Within HISS, O vacancy with 2 added H atoms near the amorphous Al2O3/amorphous InGaZnO4 interface (5.1 Å into the amorphous Al2O3 from interface 1) (remark: one site in one model; a nearby site is lower; a lower state of another sort isn't counted; a lower structure may be missing; the passivant doesn't stay bonded at the defect; not checked against measurements) is found to have a passivation reaction energy (negative if exothermic) exchanging atoms with H2 molecules (Fermi level at mid-gap of amorphous InGaZnO4) of -3.00 eV. oxygen-vacancy–hydrogen complex near the amorphous SiO2/amorphous InGaZnO4 interface (model no. 2) (1.8 Å into the amorphous SiO2 from interface 2) was studied in HISS (remark: one site in one model; the passivant doesn't stay bonded at the defect; its depth differs with its charge; not checked against measurements), where its passivation reaction energy (negative if exothermic) exchanging atoms with H2 molecules (Fermi level at mid-gap of amorphous InGaZnO4) equals -1.27 eV. Within HISS, a Si dangling bond (backed by three O) with added H near the interface of SiO2 on Si(001) (model 3) (3.6 Å into the amorphous SiO2 from interface 2) (remark: one site in one model; a lower structure may be missing; the same calculation in HSE06 missed its lab check) is found to have a passivation reaction energy (negative if exothermic) exchanging atoms with H2 molecules (Fermi level at mid-gap of Si) of -2.04 eV. Al on In's site with added H near the interface of amorphous Al2O3 on bixbyite In2O3(001) (3.7 Å into the bixbyite In2O3 from interface 1) was studied in HISS (remark: one site in one model; not checked against measurements), where its passivation reaction energy (negative if exothermic) exchanging atoms with H2 molecules (Fermi level at mid-gap of bixbyite In2O3) equals -1.78 eV. a near-interface H-decorated C_Si defect in the polar-face SiO2/4H-SiC stack (0.8 Å into the 4H-SiC from interface 1, the Si face, (0001), of 4H-SiC against SiO2) was studied in HSE06 (remark: one site in one model; the passivant doesn't stay bonded at the defect; not checked against measurements), where its passivation reaction energy (negative if exothermic) exchanging atoms with H2 molecules (Fermi level at mid-gap of 4H-SiC) equals -0.21 eV. Within r2SCAN, substitutional Al on an In site with added H near the amorphous HfO2/amorphous In3GaZn2O8 interface (1.5 Å into the amorphous In3GaZn2O8 from interface 1) (remark: one site in one model; the passivant doesn't stay bonded at the defect; its depth differs with its charge; not checked against measurements) is found to have a passivation reaction energy (negative if exothermic) exchanging atoms with H2 molecules (Fermi level at mid-gap of amorphous In3GaZn2O8) of -1.64 eV. Within HSE06, O vacancy with 2 added H atoms near the amorphous Al2O3/amorphous In3GaZn2O8 interface (2.6 Å into the amorphous In3GaZn2O8 from interface 1) (remark: one site in one model; the defect moves or rebonds away from this site; a lower structure may be missing; the passivant doesn't stay bonded at the defect; an unsure charge correction; not checked against measurements) is found to have a passivation reaction energy (negative if exothermic) exchanging atoms with H2 molecules (Fermi level at mid-gap of amorphous In3GaZn2O8) of -3.00 eV. Within r2SCAN, substitutional W on an Ga site with added H near the amorphous HfO2/amorphous InGa3Zn2O8 interface (4.0 Å into the amorphous InGa3Zn2O8 from interface 1) (remark: one site in one model; includes a wider rearrangement of the stack; not checked against measurements) is found to have a passivation reaction energy (negative if exothermic) exchanging atoms with H2 molecules (Fermi level at mid-gap of amorphous InGa3Zn2O8) of -1.96 eV.